Calculated properties

LDA predicts that MnRu$_2$Al (I4/mmm, no. 139) ((001) in-plane biaxial strain of -3%, no out-of-plane cell relaxation) has a DOS within ~0.4 eV of E$_F$ of 0.456 states/eV per atom and a maximum local spin moment of 2.224 Bohr magnetons.

PBEsol gives Pb3ZrNb2O9 (P4mm) (+0.8% uniaxial strain along [001]) a DOS within ~0.4 eV of E$_F$ of 0.290 states/eV per atom, an elastic strain energy of 0.568 meV/atom and a uniaxial stress (tension positive) of 1.730 GPa.

PBEsol gives Ti$_2$Al$_3$C$_4$ (P6$_3$/mmc, no. 194) a DOS within ~0.4 eV of E$_F$ of 0.164 states/eV per atom.

PBE gives NaYPd$_{10}$ (P6/mmm, no. 191) a DOS within ~0.4 eV of E$_F$ of 0.815 states/eV per atom.

r2SCAN+rVV10 predicts that TaSi$_5$Ge$_6$ (P$\bar{4}$m2, no. 115) (pressure: 2 GPa) has a DOS within ~0.4 eV of E$_F$ of 0.284 states/eV per atom.

PBEsol gives LuSbAs (C2) a DOS within ~0.4 eV of E$_F$ of 0.277 states/eV per atom.

rSCAN gives TaW$_2$PtSe$_8$ (P$\bar{6}$m2, no. 187) a DOS within ~0.4 eV of E$_F$ of 0.379 states/eV per atom.

LDA predicts that AgInCr$_4$Se$_8$ (F$\bar{4}$3m, no. 216) (-2.25% equibiaxial strain in (111)) has a DOS within ~0.4 eV of E$_F$ of 0.147 states/eV per atom, a spin polarization ratio near the Fermi energy of 53.59 % and a maximum local spin moment of 3.286 Bohr magnetons.